DFT results

formula; system; theory; remark; Hf 4f7/2 core ionization energy (relative to the vacuum level of the surface with no adsorbate, calibrated using one experimental peak) [eV]
amorphous HfO2 with 6.7 OH per nm²; "surface Hf atom (bonded to 6 O, and to F of the adsorbate; 3.2 Å below the adsorbate-free surface's top heavy atom; one of 2 alike) beside intact adsorbed HfF4, coverage 0.84 per nm²"; r2SCAN ΔSCF on r2SCAN+rVV10 geometries; "its lab check passed, but had no case like this; one small patch, and a learned potential made the glass; its calibration, in a metal, may not carry over; less sure for a transition metal in a compound"; 20.99